Calculated properties

PBE gives a (010)-oriented Al4NiTi surface (space group Amm2) (7.8 Å thick layer) a workfunction of 4.23 eV.